Simulation summary

| compound | space group | functional | result |
|---|---|---|---|
| CoNi₃Pt₁₂ | P4/mmm | r²SCAN | nearest neighbours (Ni–Pt) 2.72 Å; nearest neighbours (Co–Pt) 2.73 Å; nearest neighbours (Pt–Pt) 2.73 Å |
| Y₈ZnTe₄S₃ | R-3m | r2SCAN+rVV10 | volume 25.4 Å³ per atom |